At the r2SCAN meta-GGA level, a substitutional Ba impurity at the K site (Ba_{K}) in cubic K2TaNbO6 (Fm-3m, #225) (site fraction 1/8) shows an a of 8.019 angstrom, an average nearest-neighbor distance at the 12-coordinate dopant site of 2.819 angstrom and an atomic volume change ΔΩ/Ω0 of 1.008 %.
At the PET-OMat-S (machine-learned potential) level, neutral antisite Pb on the I sublattice (Pb_{I}) (4-fold site) in tetragonal Li4PbSe2I2 (P4/mmm, #123) (pure-element reservoirs, 36-atom supercell) shows an E_f of 2.48 eV.
In experiments on GaSe (phase not stated), the electron affinity is 3.35 eV. According to r2SCAN+D3(BJ), a nanosheet of 4H-gallium(II) selenide (2-layer stack) has a CBM depth below vacuum of 3.64 eV.
According to DFT (PBE), a substitutional Cl impurity at the O site (Cl_{O}) in rock-salt magnesia (site fraction 1/27) (remark: doubtful) has a ΔE_sub of 7.01 eV.